Calculations on Rh₂PdNa₂Se₆ [C2/m] with DFT-HSE06 yield a calculated band gap of 1.07 eV. Calculations on Fe3OF5 [P21] with DFT-HSE06 yield a calculated band gap of 1.93 eV. With DFT-HSE06, we obtain for TiVN2 [P4/mmm] a calculated band gap of 0.00 eV. With DFT-r2SCAN, we obtain for Mg₃Sr₃Ba₂ [Immm] a calculated band gap of 0.00 eV.